DFT results

Ca1 Pb3 (Pm$\bar{3}$m), -3% biaxial strain in the (001) plane, other dimensions held | LDA (remark: doubtful) | near-Fermi-level density of states (DOS, window half-width ≈ 0.2 eV) 0.390 states/eV per atom | Fermi velocity averaged over the Fermi surface 5.152 10⁵ m/s
Mo2W2S7Te (P3m1), -0.8% uniaxial strain along [11-20] | HSE06+D3 | mean atomic volume 18.5 Å3/atom
Au9 Hf2 Mn1 (P4/mmm), on the lattice of Nb2MnAu9 | LDA | calculated band gap E$_g$ 0.00 eV
Mn2 Rh1 Se4 (C2/m), spins 120° spiral | HSE | calculated band gap E$_g$ 0.00 eV
Pb1 S4 Sr3 (P4/mmm), on the lattice of Sr3CaS4 | LDA | hole eff. mass (directional harmonic avg.) 0.185 mₑ
CoSnF6 (I4/m), spins alternating (101) planes | r²SCAN | maximum spin magnetic moment on a single atom 2.706 μB
Hf1 Si4 Ti1 Zr4 (P4/m), +2% biaxial strain in the (001) plane | r²SCAN+SOC | near-Fermi-level density of states (DOS, window half-width ≈ 0.2 eV) 0.827 states/eV per atom | total energy per atom referenced to zero strain 11.51 meV per atom | average of the two in-plane principal stresses (tension taken as positive) 4.728 GPa
PtSn2Ta2S10 (P-3m1) | rev-vdW-DF2 | mean atomic volume 20.7 Å3/atom